Simulation summary

compound, space group, functional, result
Rh4CuGa3, #166, r²SCAN, interband part of Im ε(ω) at a photon energy of 3 eV 13; interband part of Im ε(ω) at a photon energy of 5 eV 5.1
CaLaPtCu, #216, r²SCAN, interband part of Im ε(ω) at a photon energy of 3 eV 9.4; interband part of Im ε(ω) at a photon energy of 5 eV 12
Ca2Pt7AlSi3, I-4m2, r²SCAN, interband part of Im ε(ω) at a photon energy of 0.5 eV 30; interband part of Im ε(ω) at a photon energy of 0.75 eV 37; interband part of Im ε(ω) at a photon energy of 1 eV 32; interband part of Im ε(ω) at a photon energy of 1.25 eV 32; interband part of Im ε(ω) at a photon energy of 1.5 eV 32; interband part of Im ε(ω) at a photon energy of 2 eV 25
InSn, #11, r²SCAN, interband part of Im ε(ω) at a photon energy of 0.5 eV 97; interband part of Im ε(ω) at a photon energy of 0.75 eV 62; interband part of Im ε(ω) at a photon energy of 1 eV 48; interband part of Im ε(ω) at a photon energy of 1.25 eV 38; interband part of Im ε(ω) at a photon energy of 1.5 eV 40; interband part of Im ε(ω) at a photon energy of 2 eV 20
La6CoRh2Pt, #146, r²SCAN, interband part of Im ε(ω) at a photon energy of 0.5 eV 52; interband part of Im ε(ω) at a photon energy of 0.75 eV 39; interband part of Im ε(ω) at a photon energy of 1 eV 35; interband part of Im ε(ω) at a photon energy of 1.25 eV 28; interband part of Im ε(ω) at a photon energy of 1.5 eV 25; interband part of Im ε(ω) at a photon energy of 2 eV 18
Ca3PdIn3Si2, #189, r²SCAN, interband part of Im ε(ω) at a photon energy of 0.5 eV 10; interband part of Im ε(ω) at a photon energy of 0.75 eV 19; interband part of Im ε(ω) at a photon energy of 1 eV 22; interband part of Im ε(ω) at a photon energy of 1.25 eV 30; interband part of Im ε(ω) at a photon energy of 1.5 eV 28; interband part of Im ε(ω) at a photon energy of 2 eV 26
V2Co9Ni, #123, r²SCAN, interband part of Im ε(ω) at a photon energy of 0.5 eV 78; interband part of Im ε(ω) at a photon energy of 0.75 eV 60; interband part of Im ε(ω) at a photon energy of 1 eV 56; interband part of Im ε(ω) at a photon energy of 1.25 eV 54; interband part of Im ε(ω) at a photon energy of 1.5 eV 57; interband part of Im ε(ω) at a photon energy of 2 eV 32
Y4SiPTe2, #10, r²SCAN+rVV10, interband part of Im ε(ω) at a photon energy of 3 eV 8.4; interband part of Im ε(ω) at a photon energy of 5 eV 9.8
YCoC2, #38, r²SCAN, interband part of Im ε(ω) at a photon energy of 3 eV 11; interband part of Im ε(ω) at a photon energy of 5 eV 6.3
Ca3LaGa2, #26, r²SCAN, interband part of Im ε(ω) at a photon energy of 3 eV 8.0; interband part of Im ε(ω) at a photon energy of 5 eV 3.7
RhIn6Sb2, P-62m, r²SCAN+rVV10, interband part of Im ε(ω) at a photon energy of 3 eV 17; interband part of Im ε(ω) at a photon energy of 5 eV 4.7
C26H22N6S8, #2, r²SCAN+rVV10, interband part of Im ε(ω) at a photon energy of 3 eV 1.3; interband part of Im ε(ω) at a photon energy of 5 eV 1.2